Simulation summary

* 2H-WSe₂ (space group P63/mmc) with C replacing 2.08% of the Se atoms (6.7×10²⁰ cm⁻³), bulk layered crystal, periodic array of neutral dopants, at the undoped r2SCAN+rVV10 lattice, site symmetry 3m: r²SCAN+rVV10 (remark: not checked against measurements) mean C nearest-neighbour bond length 2.027 Å, shift of C away from its nominal lattice site 0.83 Å, ⟨dNN⟩ of the replaced atom in the pure host 2.533 Å